Calculated properties

Compound & Symmetry & Method & ρλ product along the least favorable axis [×10⁻¹⁶ Ω m²] & Degree of transport spin polarisation [%] \\
\hline
Fe₄Pd₅ & P6₃/mcm & r2SCAN & 16.7 & 62 \\